Simulation summary

Crystal; Method; Largest atomic moment [μB]; Magnetisation [T]; Size of the spin polarisation at Fermi level [%]; Lead of parallel spins over the best other order [meV per magnetic atom]
pseudobrookite-type Ti₃O₅; r²SCAN; 0.52; 0.25; 100; 5